DFT results

Within r²SCAN+rVV10, ordered Hg0.75Cd0.25Se (110) in Pmn21 (top layer HgSe, then HgSe, HgSe and CdSe) is found to have an out-of-plane displacement of outer selenium atoms (positive away from the slab centre) of 0.11 Å and an out-of-plane displacement of outer mercury atoms (positive away from the slab centre) of -0.55 Å.
Within r²SCAN+rVV10, Mg(ClO4)2·2H2O (100) in C2/m (top layer O, then O and 2 H) is found to have an out-of-plane displacement of outer oxygen atoms (positive away from the slab centre) of -0.33 Å.
Within r2SCAN, the (001) surface of Hf2Ni3Si4 in Cmce (ending in half a plane of Ni over Si) is found to have an out-of-plane displacement of outer nickel atoms (positive away from the slab centre) of -0.24 Å.
The (110) surface plane of chromium niobate (CrNbO4) in C2/m (top layer O, then O and Cr) was studied in r²SCAN+U, where its out-of-plane displacement of outer oxygen atoms (positive away from the slab centre) equals -0.07 Å.
Within r2SCAN, BaNiCuAs2 (001) in I-4m2 (top layer a half-occupied layer of Ba, then As) is found to have an out-of-plane displacement of outer barium atoms (positive away from the slab centre) of -0.43 Å.
Within r2SCAN, the (001) surface of Sr3Zr2O7 in I4/mmm (ending in O over Sr) is found to have an out-of-plane displacement of outer oxygen atoms (positive away from the slab centre) of -0.03 Å.
InSiSe3 (10-12) in P-31m (top layer Se, then Se, InSi, Se and Se) was studied in r²SCAN+rVV10, where its out-of-plane displacement of outer selenium atoms (positive away from the slab centre) equals -0.05 Å.
Sr6FeIr2O12 (001) in C2/m (top layer 3 O, then 3 Sr) was studied in r2SCAN, where its out-of-plane displacement of outer oxygen atoms (positive away from the slab centre) equals 0.01 Å.
Tb4Fe3B6 (001) in C2/m (top layer a half-occupied layer of Fe, then 2 Tb) was studied in r2SCAN, where its out-of-plane displacement of outer iron atoms (positive away from the slab centre) equals -0.28 Å.
simple cubic barium bismuthate (210) (top layer a half-occupied layer of BiO2, then BaO) was studied in r2SCAN, where its out-of-plane displacement of outer oxygen atoms (positive away from the slab centre) equals -0.43 Å and its out-of-plane displacement of outer bismuth atoms (positive away from the slab centre) equals -0.10 Å.
Sc4C2As (100) in Cmcm (top layer Sc4C2As, then Sc4C2As) was studied in r2SCAN, where its out-of-plane displacement of outer carbon atoms (positive away from the slab centre) equals -0.37 Å and its out-of-plane displacement of outer arsenic atoms (positive away from the slab centre) equals 0.16 Å.
Within r2SCAN, delafossite LaCuO2 (11-20) in R-3m (top layer LaCuO2, then LaCuO2) is found to have an out-of-plane displacement of outer lanthanum atoms (positive away from the slab centre) of -0.15 Å, an out-of-plane displacement of outer copper atoms (positive away from the slab centre) of -0.22 Å and an out-of-plane displacement of outer oxygen atoms (positive away from the slab centre) of -0.19 Å.
The (10-11) surface of LaRh3B2 in P6/mmm (ending in half a plane of Rh over B) was studied in r2SCAN, where its out-of-plane displacement of outer rhodium atoms (positive away from the slab centre) equals -0.41 Å.
Within r2SCAN, the (101) surface of Ti3Mn2Cu in P4/mmm (ending in TiMn over TiCu) is found to have an out-of-plane displacement of outer titanium atoms (positive away from the slab centre) of -0.26 Å and an out-of-plane displacement of outer manganese atoms (positive away from the slab centre) of 0.06 Å.
Sc6SiTe5 (010) in C2/m (top layer Te, then Te and 2 Sc) was studied in r2SCAN, where its out-of-plane displacement of outer tellurium atoms (positive away from the slab centre) equals 0.06 Å.
ScMnRh2 (001) in P4/mmm (top layer a half-occupied layer of Rh, then ScMn) was studied in r2SCAN, where its out-of-plane displacement of outer rhodium atoms (positive away from the slab centre) equals -0.29 Å.